Calculated properties

e + HfClBr → Cl + HfBr+ + 2e (dissociative ionization, gas phase) was studied in B2GP-PLYP-D3(BJ)//ωB97X-D3(BJ) (remark: not checked against measurements), where its thermochemical onset at 0 K equals 12.17 eV.
gaseous SnEt2Cl2⁺ (doublet, cation of: dichlorodiethyltin) was studied in ωB97X-D3(BJ), where its highest Hirshfeld spin population on one ethyl ligand equals 0.67 and its Hirshfeld spin density on each chlorine atom equals 0.04.